compound	space group	system	functional	QTAIM charge of Sn in the ground-state configuration [e]	Sn magnetic moment in the lowest-energy configuration [μ_B]	ground-state relaxation volume [Å^3]	minimum Sn-Ni distance in the ground state [angstrom]	minimum Sn-Si distance in the ground state [angstrom]
NiSi2	Fm-3m	Sn migration by the vacancy mechanism, on Si's site, paired with a vacancy of Si	DFT (r2SCAN)	0.60	0	0.8	2.41	2.78